Calculated properties

At the DFT-r2SCAN level, a (100)-oriented surface of Cu<sub>3</sub>Ni<sub>4</sub> [I4/mmm] (t<sub>film</sub> = 4.9 Å) shows a magnetic moment of 0.39 μB per atom. At the DFT-r2SCAN level, ordered Mo<sub>0.5</sub>W<sub>0.5</sub>Pt<sub>2</sub>Si<sub>3</sub> [Pm] shows a volume of 14.7 Å³ per atom. According to DFT-r2SCAN, a Ga atom occupying a Ti lattice site in hexagonal B<sub>2</sub>Ti (1 of 8 replaced) has a substitution energy of 5.74 eV. According to DFT-r2SCAN, Sc3Ru3ZnGa8 [R3m] (middle pair) has a shortest distance between the two Zn atoms of 5.096 Å. At the MGGAC level, Sb substituting for S (3-fold site) in Al2S3 [I41md] (1 in 24) shows a net spin moment of the cell of 1.011 μB and a largest spin moment on one atom of 0.320 μB. At the DFT-r2SCAN level, a (100)-oriented surface of BCo<sub>2</sub>ScSi [I4mm] (t<sub>film</sub> = 3.6 Å) shows a density of states within about 0.2 eV of the Fermi level of 0.526 states/eV per atom. At the r2SCAN+rVV10 level, a sheet of Co2Te2ClBr [Pmm2] (2 layers) (remark: doubtful) shows a work function of 6.39 eV. According to DFT (LDA), a Zn atom occupying a Cu lattice site in AuCu<sub>4</sub>U [F-43m] (dopant: Zn, 25%) (remark: not the ground state) has a density of states within about 0.4 eV of the Fermi level of 1.341 states/eV per atom, a spin polarisation near the Fermi level of 88.11 %, a net spin moment of the cell of 2.002 μB and a largest spin moment on one atom of 1.821 μB. At the MGGAC level, a Cd atom occupying an In lattice site in AuInZr [F-43m] (1 of 8 replaced) (remark: doubtful: the moment doesn't fit the electron count, so bands are partly filled on this k-mesh) shows a net spin moment of the cell of 0.656 μB and a largest spin moment on one atom of 0.083 μB. At the PBEsol+DMFT level, a Cd atom occupying an Al lattice site in AgAlCu<sub>2</sub>S<sub>4</sub> [I-42m] (1 of 4 replaced) shows a largest lasting moment of a d shell in the paramagnet of 0.030 μB and a largest instantaneous moment of a d shell of 0.466 μB. At the DFT-HSE06 level, a Ru atom occupying a Ca lattice site in B1 CaO (1 of 16 replaced) shows a lattice constant a of 4.755 Å, a mean distance from the doped site to its 6 nearest neighbours of 2.299 Å and a change in volume per atom of -2.684 %. According to DFT (LDA), the (010) surface of Pb4SSe3 [C2/m] (8.6 Å film) has an ionization energy of 4.84 eV. According to r2SCAN+D3(BJ), a (100)-oriented surface of LiO<sub>2</sub>RbZn [I-4m2] (t<sub>film</sub> = 7.0 Å) has an ionization energy of 4.55 eV. According to DFT-HSE06, a (001)-oriented surface of Au<sub>5</sub>In<sub>2</sub> [C2/c] (t<sub>film</sub> = 15.0 Å) has a work function of 4.39 eV. At the MACE-MPA-0 (machine-learned potential) level, Al<sub>2</sub>In<sub>2</sub>Mo<sub>2</sub>Sc [Imm2] shows a bulk modulus of 130 GPa. At the DFT-r2SCAN level, Zn substituting for Al in B2 NiAl [Pm-3m] (6.25% Zn) shows a density of states within about 0.4 eV of the Fermi level of 0.442 states/eV per atom. At the r2SCAN+SOC level, P substituting for As in BaCu6As2 [P4/mmm] (1 in 8) shows a density of states within about 0.4 eV of the Fermi level of 0.276 states/eV per atom. According to DFT-PBEsol, the (110) surface of Sc4Zr [I4/m] (10.1 Å film) has a surface energy of 1.38 J/m². At the DFT-PBEsol level, an Ag atom occupying a Ge lattice site in GeMn<sub>3</sub> [P6<sub>3</sub>/mmc] (dopant: Ag, 16.7%) shows a lattice constant a of 5.092 Å, a lattice constant c of 4.100 Å, a mean distance from the doped site to its 12 nearest neighbours of 2.577 Å and a change in volume per atom of 0.166 %. At the DFT-PBEsol level, Ga<sub>3</sub>Ni [P4<sub>2</sub>/mnm] shows a lattice constant a of 6.175 Å, a lattice constant c of 6.576 Å, a density of 7.096 g/cm³, a mean distance to the nearest neighbour of 2.363 Å and a mean distance from Ni to its 9 nearest neighbours of 2.450 Å. According to DFT-PBEsol, a Sn atom occupying a Bi lattice site in Bi<sub>2</sub>ClGdO<sub>4</sub> [P4/mmm] (25% Sn-doped, under -3% (001) epitaxial strain) (remark: doubtful) has a net spin moment of the cell of 13.96 μB and a largest spin moment on one atom of 6.800 μB. According to DFT-HSE06, a neutral Mg vacancy (next to 2 Bi and 10 Mg) in BiMg<sub>8</sub> [I4/mmm] (cell size N<sub>atoms</sub> = 72) (remark: doubtful) has a density of states within about 0.4 eV of the Fermi level of 0.349 states/eV per atom. According to MS-PBEl, PtS<sub>4</sub>Se<sub>2</sub>Ti<sub>2</sub> [Cm] (remark: doubtful) has a hole mass (harmonic mean over directions) of 0.468 m_e. At the DFT-HSE06 level, Se substituting for O (next to 1 Ti) in Ruddlesden-Popper Sr2TiO4 [I4/mmm] (2.78% Se) shows a lattice constant a of 3.895 Å, a lattice constant c of 12.77 Å, a mean distance from the doped site to its nearest neighbour of 2.535 Å and a change in volume per atom of 2.462 %. At the DFT-r2SCAN level, a Ta atom occupying a Sc lattice site in AlGaScZn [Pmmm] (1 of 8 replaced) shows a lattice constant a of 4.002 Å, a lattice constant b of 4.011 Å, a lattice constant c of 4.068 Å, a mean distance from the doped site to its 12 nearest neighbours of 2.822 Å and a change in volume per atom of -1.448 %. According to DFT-r2SCAN, a Co atom occupying a Ti lattice site in Au<sub>4</sub>Ti [C2/m] (1 of 6 replaced) has a lattice constant a of 9.199 Å, a lattice constant b of 3.983 Å, a lattice constant c of 6.502 Å, a mean distance from the doped site to its 12 nearest neighbours of 2.861 Å and a change in volume per atom of -0.452 %. According to HISS+SOC, the (100) surface of BaZnO2 [Pnma] (11.9 Å film) has an electron affinity of 1.42 eV. According to DFT-PBEsol, a Pt atom occupying a Co lattice site (6-fold site) in Co<sub>7</sub>Mn<sub>2</sub>Nb<sub>3</sub> [C2/m] (1 of 21 replaced) has a density of states within about 0.4 eV of the Fermi level of 1.210 states/eV per atom, a spin polarisation near the Fermi level of 4.32 %, a net spin moment of the cell of 7.276 μB and a largest spin moment on one atom of 1.380 μB. At the DFT-r2SCAN level, an Au atom occupying a Mg lattice site in CuMgZr<sub>4</sub> [P4/mmm] (1 of 4 replaced) shows a substitution energy of -1.14 eV. According to GAM, Cl substituting for B in AlB2-type VB2 [P6/mmm] (1 in 16) (remark: doubtful: it relaxed to a cell whose proportions differ from the given one's by over 8%) has a substitution energy of 11.39 eV. According to HSE03+SOC, BaGe<sub>2</sub>Pd [R-3m] has a density of states within about 0.2 eV of the Fermi level of 0.317 states/eV per atom and a mean Fermi velocity of 6.234 10⁵ m/s. At the PBEsol+DMFT level, Al substituting for Fe in Ba3CaFe2O9 [P-3m1] (1 in 4) shows a largest lasting moment of a d shell in the paramagnet of 2.893 μB and a largest instantaneous moment of a d shell of 3.159 μB.